formula & case & functional & remark & result \\
\hline
surface-bound atomic nitrogen on tungsten (100) & N coverage 1.2 atoms/nm², lowest-energy site & rev-vdW-DF2 & this method missed its lab check on pure metals & adsorption energy (N taken from gaseous NH3 minus 3/2 H2, negative if exothermic) -1.38 eV \\
atomic O on the Si-terminated C49-TiSi2(021) surface & axes a < c < b, 1.2 O atoms/nm², most stable site & BEEF-vdW on rescaled rev-vdW-DF2 geometries & the same calculation in rev-vdW-DF2 missed its lab check on pure metals; the real surface would probably be partly covered by its own adatoms & adsorption energy (O taken from gaseous H2O minus H2, negative if exothermic) -1.20 eV \\
surface-bound atomic boron on rhodium (110) & B coverage 1.6 atoms/nm², lowest-energy site & RPBE on rescaled rev-vdW-DF2 geometries & the same calculation in rev-vdW-DF2 missed its lab check on pure metals & adsorption energy (B taken from gaseous BH3 minus 3/2 H2, negative if exothermic) -1.55 eV \\
atomic O on the Ir(100) surface & 1.7 O atoms/nm², most stable site & r2SCAN+rVV10 on rescaled rev-vdW-DF2 geometries & the same calculation in rev-vdW-DF2 missed its lab check on pure metals; the real surface reconstructs, unlike this one & adsorption energy (O taken from gaseous H2O minus H2, negative if exothermic) 0.43 eV \\
bare GaAs(111)B surface in its (2×2) phase & reaction InCl(g) → InCl* (adsorption of a growth species), 1.66 nm² supercell & rev-vdW-DF2//r2SCAN+rVV10 & not checked against measurements; a bond of the slab itself opens & adsorption energy (negative if bound) -0.59 eV \\
atomic Cl on the stepped Ru(10-15) surface & 1.0 Cl atoms/nm², most stable site & r2SCAN+rVV10 on rescaled rev-vdW-DF2 geometries & the same calculation in rev-vdW-DF2 missed its lab check on pure metals & adsorption energy (Cl taken from gaseous HCl minus ½ H2, negative if exothermic) -2.16 eV \\